Mg3SrSi2 (Pn-3m)
functional: DFT (r2SCAN)
remark: doubtful: the gap is so narrow that the bands may be inverted
harmonic mean of the directional hole effective masses: 0.731 m_0

SbCoF6 (R-3)
functional: DFT (r2SCAN)
remark: doubtful: the run may have ended in a false, metastable or unconverged electronic or spin state
lowest zone-center optical phonon frequency (negative if imaginary): -69.00 1/cm

Ag2BaSiS3Se (Cm)
functional: DFT (r2SCAN)
me*: 0.23 m_0

SrZn2 (Imma), on the lattice of SrAl2
functional: DFT (r2SCAN)
EPC constant λ: 0.733
electronic MFP λe (T = 300 K): 3.416 nm

TaHfMoRh (P4mm), on the lattice of TaNbMoRh
functional: WC
remark: doubtful
average Fermi velocity: 3.188 10⁵ m/s

Cu2PbSrSb2 (P-3m1)
functional: hybrid DFT (HSE06)
theoretical energy gap: 0.0 eV

Co6TiTa (P4/mmm)
functional: r2SCAN+rVV10
cell volume per atom: 11 Å³ per atom

SnAg2STe2 (P3m1)
functional: optB88-vdW
density of states within about 0.2 eV of the Fermi energy: 0.672 states/eV per atom

Ti2VC3 (P4/mmm)
functional: DFT (PBEsol)
room-temperature resistivity: 47 uOhm cm

Ba2Sb2O7 (Imma)
functional: DFT (r2SCAN)
remark: without LO-TO splitting
highest Γ-point phonon frequency: 735 1/cm

Fe2CrCSn (P4/mmm)
functional: hybrid DFT (HSE06)
remark: doubtful
bulk elastic modulus: 74 GPa

SnRaF6 (R-3)
functional: DFT (r2SCAN)
cell volume per atom: 15 Å³ per atom